Computed values

r2SCAN+rVV10, with independent particles run on GdPb3 (Pm-3m) finished: film extinction coefficient at 365 nm = 3.27, n (film, λ = 365 nm) = 1.59
HSE06 run on HgTeSe2 (C2/m) finished: theoretical energy gap = 0.94 eV
r2SCAN+rVV10 run on Pb2AsI (R-3m) finished: mean atomic volume = 32.6 Å3/atom
r2SCAN+U run on ferrous pyrophosphate (Fe2P2O7) (P21/c) finished: heat of formation = -2.23 eV atom⁻¹
r2SCAN+rVV10 run on Pr4GeSbTe2 (P2/m) (remark: 4f moments left out) finished: net spin moment = 0.00 μB per atom
r2SCAN run on Hf4ZnN2 (Cmcm) finished: modulus of rigidity (G) = 120 GPa, E = 298 GPa
r2SCAN+rVV10 run on MgNiIn4 (Cmcm), (112) surface, no spin finished: surface formation energy = 0.80 J m⁻²
r2SCAN, from the Fermi surface run on ScHf3N4 (Pm-3m) finished: direction-averaged plasma frequency = 8.03 eV